Si0.5Ge0.5(100)-(2×1), with one H on each dimer atom, etch step (*GeH)(*Si)2SiH + Cl2(g) → (*GeH)(*Si)SiHCl + *SiCl (Cl2 breaking the Si-Si back bond), at the Si that starts bonded to H at 1.49, Si at 2.35, Si at 2.36 and Ge at 2.46 Å, whose 2.36 Å bond breaks, 1.22 nm² cell by HSE06-D3(BJ)//r2SCAN+rVV10 (remark: its k-points omit Γ, so the gap may be too wide; one random arrangement of the alloy) → calculated gap between the highest occupied and lowest unoccupied levels of the thin slab before reaction, including surface states 2.07 eV, energy of the highest occupied state of the initial slab, referenced to vacuum -5.26 eV, slab conduction band minimum (CBM) including surface states, relative to vacuum, before reaction -3.19 eV, calculated electronic gap of the thin product slab (surface states included, no gas-phase products present) 2.13 eV, highest occupied energy level of the slab relative to vacuum after the reaction step and removal of any gaseous product -5.59 eV, E_LUMO of the reacted slab (E_vac = 0, any gas product removed) -3.47 eV
fluorinated m-HfO2(-111) slab with F coverage of 18.3 nm⁻², one impact of a neutral 25 eV Xe atom, normal incidence, b(F) = 1.14 Å and b(Hf) = 1.30 Å, with F 1.0 Å above and Hf 0.5 Å below the top, Ts = 0 K, taken at maximum projectile force by RPBE on r2SCAN geometries (remark: not checked against measurements; one trajectory, not a mean) → potential energy V (zero for the slab at rest with the projectile far away) 12.90 eV